Computed values

According to optB86b-vdW, the (100) surface of Al2BP2As (I-4m2) (9.1 Å film) (remark: doubtful: it includes the strain energy of another functional's geometry) has a surface formation energy of 0.95 J/m².
According to SevenNet-l3i5 (machine-learned potential), Ca3LaInSnGe4 (Pm) has a shear modulus (VRH average) of 18.87 GPa, a Young's modulus E in the Hill approximation of 50.11 GPa, a Γ-point frequency of the computational cell's topmost phonon branch of 187.0 cm-1, a ΔH_mix relative to La4InSnGe4 (P4/m) and Ca4InSnGe4 (P4/m) of -3.214 meV/atom, a Poisson's ratio from the Hill-averaged bulk and shear moduli of 0.328 and a longitudinal wave speed cL in a polycrystal of 3.774 km/s.
At the DFT-r2SCAN level, the MoPd12 (001) surface (Im-3) (11.0 Å thick layer) shows a density of states within about 0.2 eV of the Fermi energy of 0.968 states/eV per atom.
At the rMS-RPBEl level, a neutral Pt-site vacancy (site 1 of 3) in Y2Pt4Al3Ge (P-4m2) (30-atom supercell) shows a density of states within about 0.4 eV of the Fermi energy of 0.465 states/eV per atom.
According to DFT-r2SCAN, a neutral Ni-on-La antisite defect in La2NiTiO6 (R-3) (30-atom supercell) (remark: not the ground state) has a total spin magnetic moment of the cell of 7 μ_B and a maximum local spin moment of 1.678 μ_B.
At the SOGGA11-X level, CuSe2Br (P21/c) shows a calculated maximum gap around the Fermi energy of 3.374 eV and a calculated ε(lowest unoccupied) − ε(highest occupied) of 3.374 eV.
At the r2SCAN+rVV10 level, Ni replacing Pd in PdAl (P213) (1 in every 16 substituted) shows a density of states within about 0.4 eV of the Fermi energy of 0.265 states/eV per atom.
At the DFT-r2SCAN level, the BaPtGa (100) surface (P4/nmm) (11.6 Å thick layer) shows a surface formation energy of 0.67 J/m².